Simulation summary

Within r²SCAN+U, Sr2AgCu2V3O12 (I41/a) (temperature: 400) is found to have a four-phonon contribution to the total scattering rate of heat-carrying phonons at 400 K (BTE, r2SCAN+U) of 20.2 % and a Λ_50 (r2SCAN+U phonon BTE, 400 K) of 2.4 nm.
Within r²SCAN+U, CuPdO2 (I4122) (temperature: 400) is found to have a four-phonon contribution to the total scattering rate of heat-carrying phonons at 400 K (BTE, r2SCAN+U) of 13.8 % and a Λ_50 (r2SCAN+U phonon BTE, 400 K) of 113.6 nm.